Simulation summary

Crystal, Symmetry, Method, G-modulus [GPa], Young's modulus E [GPa], Transverse contraction ratio, Calculated density [g/cm3], Bulk modulus under hydrostatic loading [GPa], Universal anisotropy index A^U, observed
Sc4Co2Pd, R-3m, r2SCAN, 41.2, 106, 0.29, 5.39, 83.0, 1.0, -
Au2 Mg2 Sr1 Zn2, R-3m, r2SCAN, 23.9, 63.3, 0.32, 7.26, 55.5, 0.90, -
Ag2 H12 N4 O4 S1, P-42_1c, r2SCAN+rVV10, 10.9, 29.4, 0.34, 2.89, 30.8, 0.19, "density 2.7695 g/cm³ (single crystal, 293 K)"
BaSi6ON8, Imm2, r2SCAN, 110, 273, 0.25, 3.77, 178, 0.39, -